Simulation summary

Within DFT-r2SCAN, rhombohedral Y₂Co₃Rh (space group R3̄m, #166) (remark: not the ground state; doubtful) is found to have a GH of 36.39 GPa, an E_Hill of 99.28 GPa, an elastic stiffness c11 of 197.7 GPa, an elastic stiffness c12 of 115.3 GPa, an elastic stiffness c13 of 80.12 GPa and an elastic stiffness c33 of 163.3 GPa.
Within MACE-MPA-0 (machine-learned potential), monoclinic La₃Y₂ScO₆ (space group C2/m, #12) is found to have a GH of 42.98 GPa, an E_Hill of 112.3 GPa, a frequency of the highest optical mode at Γ in the computed cell of 554.2 cm⁻¹, a formation energy referenced to the R3̄m phases of LaYO₂ and LaScO₂ of 14.54 meV per atom, a Hill-averaged Poisson ratio of 0.307 and a longitudinal sound speed in the polycrystalline material of 5.612 km/s.
Ag4GeSb3Te8 (space group R-3m) was studied in MACE-MPA-0 (machine-learned potential), where its GH equals 16.88 GPa, its E_Hill equals 45.04 GPa, its elastic stiffness c11 equals 71.76 GPa, its elastic stiffness c12 equals 32.35 GPa, its elastic stiffness c13 equals 34.58 GPa and its elastic stiffness c33 equals 61.44 GPa.
Within SevenNet-l3i5 (machine-learned potential), tetragonal Zr₂Ni₂GeSb (space group I4̄2d, #122) is found to have a GH of 38.37 GPa, an E_Hill of 105.3 GPa, an elastic stiffness c11 of 203.2 GPa, an elastic stiffness c12 of 102.6 GPa, an elastic stiffness c13 of 103.4 GPa and an elastic stiffness c33 of 205.9 GPa.
monoclinic Pb₂Zr₃O₈ (space group C2/m, #12) was studied in DFT-HSE06, where its GH equals 30.77 GPa, its E_Hill equals 77.16 GPa, its Hill-averaged Poisson ratio equals 0.254, its longitudinal sound speed in the polycrystalline material equals 3.825 km/s, its vt (polycrystal) equals 2.197 km/s and its Debye temperature (elastic) equals 286.2 K.
hexagonal ordered Na₀.₅Li₀.₅O (space group P6₃/mmc, #194) was studied in SevenNet-0 (machine-learned potential), where its GH equals 24.03 GPa, its E_Hill equals 61.32 GPa, its elastic stiffness c11 equals 90.23 GPa, its elastic stiffness c12 equals 32.49 GPa, its elastic stiffness c13 equals 26.12 GPa and its elastic stiffness c33 equals 66.61 GPa.
monoclinic LuClBr₂ (space group C2/m, #12) was studied in PET-MAD-S 1.6+D3(BJ) (machine-learned potential), where its GH equals 6.50 GPa, its E_Hill equals 16.36 GPa, its frequency of the highest optical mode at Γ in the computed cell equals 253.5 cm⁻¹ and its Hill-averaged Poisson ratio equals 0.258.
monoclinic Au₅Ga₂Ge₂ (space group C2/m, #12) was studied in PET-OMAD-S (machine-learned potential), where its GH equals 13.05 GPa, its E_Hill equals 37.16 GPa, its Hill-averaged Poisson ratio equals 0.423, its longitudinal sound speed in the polycrystalline material equals 2.843 km/s, its vt (polycrystal) equals 1.036 km/s and its Debye temperature (elastic) equals 130.7 K.
Nb5Mn (space group P4/mmm) was studied in MACE-MPA-0 (machine-learned potential), where its GH equals 30.09 GPa, its E_Hill equals 85.54 GPa, its elastic stiffness c11 equals 263.5 GPa, its elastic stiffness c12 equals 137.8 GPa, its elastic stiffness c13 equals 129.5 GPa and its elastic stiffness c33 equals 311.4 GPa.
monoclinic Sn₃S₄Se₂ (space group C2/m, #12) was studied in SevenNet-l3i5+D3(BJ) (machine-learned potential), where its GH equals 17.62 GPa, its E_Hill equals 44.62 GPa and its Hill-averaged Poisson ratio equals 0.266.
Within PET-MAD-S 1.6 (machine-learned potential), tetragonal LaAu₂Zn₂ (space group I4/mmm, #139) is found to have a GH of 14.40 GPa, an E_Hill of 41.00 GPa, an elastic stiffness c11 of 95.49 GPa, an elastic stiffness c12 of 88.69 GPa, an elastic stiffness c13 of 81.37 GPa and an elastic stiffness c33 of 116.2 GPa.
Within PET-MAD-S 1.6 (machine-learned potential), monoclinic Ga₂Al₆As₆BiSb (space group Cm, #8) is found to have a GH of 34.81 GPa, an E_Hill of 87.84 GPa, a frequency of the highest optical mode at Γ in the computed cell of 370.9 cm⁻¹, a Hill-averaged Poisson ratio of 0.262, a longitudinal sound speed in the polycrystalline material of 4.877 km/s and a vt (polycrystal) of 2.771 km/s.
rhombohedral K₄CdBi₂ (space group R3̄m, #166) was studied in PET-MAD-S 1.6 (machine-learned potential), where its GH equals 5.21 GPa, its E_Hill equals 13.65 GPa, its elastic stiffness c11 equals 25.52 GPa, its elastic stiffness c12 equals 6.50 GPa, its elastic stiffness c13 equals 3.23 GPa and its elastic stiffness c33 equals 31.24 GPa.
orthorhombic Hf₃Ti₂W (space group Cmmm, #65) was studied in PET-MAD-S 1.6 (machine-learned potential), where its GH equals 40.09 GPa, its E_Hill equals 106.8 GPa, its frequency of the highest optical mode at Γ in the computed cell equals 192.8 cm⁻¹, its Hill-averaged Poisson ratio equals 0.332, its longitudinal sound speed in the polycrystalline material equals 3.723 km/s and its vt (polycrystal) equals 1.868 km/s.
Within SevenNet-0 (machine-learned potential), FeCuPt3Pd4 (space group Fmm2) is found to have a GH of 40.99 GPa, an E_Hill of 113.7 GPa, a frequency of the highest optical mode at Γ in the computed cell of 178.4 cm⁻¹, a formation energy referenced to the I4/mmm phases of FePt₄Pd₄ and FeCu₄Pd₄ of -19.26 meV per atom, a Hill-averaged Poisson ratio of 0.386 and a longitudinal sound speed in the polycrystalline material of 3.959 km/s.
orthorhombic NbMoPd₄ (space group Pmmm, #47) was studied in PET-MAD-S 1.6 (machine-learned potential), where its GH equals 80.62 GPa, its E_Hill equals 212.4 GPa, its Hill-averaged Poisson ratio equals 0.317, its longitudinal sound speed in the polycrystalline material equals 5.192 km/s, its vt (polycrystal) equals 2.686 km/s and its Debye temperature (elastic) equals 361.2 K.